Relaxed structures from a DFT study of the reaction Si2Cl6* → SiCl2SiCl3* + Cl* on Si-terminated PtSi(011) (axes b < a < c) precovered with 5.7 Cl per nm²

They can include metastable forms and reference structures, such as a clean host or a free molecule. Learned potentials proposed many of the starting structures, and made any amorphous part.

A slab (Cl9Pt48Si48), relaxed in rev-vdW-DF2 with the first 48 atoms held:
105
Lattice="13.2958 0 0 -5.9615 11.8844 0 0 0 30" pbc="T T F"
Si 6.135 1.099 6
Si 12.101 1.52 6
Si 1.321 4.07 6
Si 7.286 4.491 6
Si -3.494 7.041 6
Si 2.472 7.462 6
Si 4.988 10.012 6
Si -2.342 10.433 6
Pt 3.877 0.831 6.859
Pt 8.06 2.352 6.859
Pt -0.938 3.802 6.859
Pt 3.245 5.323 6.859
Pt 7.544 6.773 6.859
Pt -1.569 8.294 6.859
Pt 2.729 9.744 6.859
Pt 6.912 11.265 6.859
Pt 10.164 0.376 7.21
Pt 1.167 1.826 7.21
Pt 5.35 3.347 7.21
Pt 9.648 4.797 7.21
Pt 0.535 6.318 7.21
Pt 4.834 7.768 7.21
Pt -4.279 9.289 7.21
Pt 0.019 10.739 7.21
Si 7.906 0.108 8.069
Si 10.422 2.658 8.069
Si 3.091 3.079 8.069
Si 5.607 5.629 8.069
Si -1.723 6.051 8.069
Si 0.793 8.601 8.069
Si 6.758 9.022 8.069
Si -4.021 11.572 8.069
Si 4.608 0.151 9.099
Si 7.124 2.701 9.099
Si -0.206 3.122 9.099
Si 2.31 5.672 9.099
Si 8.275 6.093 9.099
Si -2.505 8.643 9.099
Si 3.461 9.065 9.099
Si 5.977 11.615 9.099
Pt 0.567 0.984 9.958
Pt 4.866 2.433 9.958
Pt 9.049 3.955 9.958
Pt 0.051 5.405 9.958
Pt 4.234 6.926 9.958
Pt 8.533 8.376 9.958
Pt -0.58 9.897 9.958
Pt 3.719 11.347 9.958
Pt 6.938 0.468 10.262
Pt 11.183 1.976 10.29
Pt 2.126 3.43 10.259
Pt 6.363 4.928 10.276
Pt -2.674 6.412 10.258
Pt 1.544 7.901 10.307
Pt 5.788 9.386 10.264
Pt -3.264 10.867 10.27
Si 2.855 1.291 11.081
Si 8.932 1.65 11.081
Si -1.938 4.274 11.135
Si 4.118 4.618 11.07
Si 6.517 7.244 11.078
Si -0.698 7.577 11.107
Si 1.702 10.215 11.092
Si 7.782 10.566 11.08
Si 0.714 4.591 12.225
Si -0.463 1.229 12.298
Si 5.522 1.621 12.294
Si 7.975 4.162 12.27
Si 3.209 7.159 12.285
Si 9.181 7.571 12.259
Si -1.605 10.137 12.293
Si 4.381 10.555 12.286
Pt 9.945 5.308 12.895
Pt 1.535 2.39 13.045
Pt 10.511 0.986 13.079
Pt 5.665 3.933 13.07
Pt 0.87 6.863 13.134
Pt 5.198 8.345 13.063
Pt -3.958 9.879 13.058
Pt 0.398 11.304 13.052
Pt 3.561 0.42 13.177
Pt 7.827 1.892 13.166
Pt 3.015 4.872 13.155
Pt 7.214 6.368 13.169
Pt -1.785 7.889 13.159
Pt 2.435 9.337 13.178
Pt 6.678 10.817 13.171
Pt -1.2 3.449 13.282
Si 1.29 0.164 14.113
Si 3.787 2.714 14.113
Si 9.804 3.161 14.101
Si 4.953 6.106 14.113
Si 7.458 8.657 14.104
Si 0.172 9.058 14.115
Si 2.657 11.637 14.111
Si -0.489 5.426 14.523
Cl -2.06 6.502 15.552
Cl 0.892 0.368 16.127
Cl 4.101 2.477 16.138
Cl 9.306 3.4 16.093
Cl 4.537 6.307 16.123
Cl 7.83 8.381 16.119
Cl -0.16 9.351 16.131
Cl 3.024 11.382 16.125
Cl 0.611 4.761 16.159
